crystal  system  functional  remark  result
gaseous ZrCl2I  name: dichloroiodozirconium  B2GP-PLYP-D3(BJ)//ωB97X-D3(BJ)  -  vertical ionization energy 7.77 eV
gaseous MoCl4(NCMe)  name: (acetonitrile)tetrachloromolybdenum  PBE0-D3(BJ)//ωB97X-D3(BJ)  not checked against measurements  vertical ionization energy 8.16 eV; adiabatic ionization energy 8.02 eV; vertical electron affinity 1.62 eV; adiabatic electron affinity 2.38 eV; anion vertical detachment energy 3.07 eV
gaseous SiMe2(OSiMe3)2  name: octamethyltrisiloxane  PBE0-D3(BJ)//ωB97X-D3(BJ)  -  vertical ionization energy 9.17 eV; adiabatic ionization energy 8.75 eV
gaseous ZrCl2Br2  name: dibromodichlorozirconium  B2GP-PLYP-D3(BJ)//ωB97X-D3(BJ)  -  vertical ionization energy 10.91 eV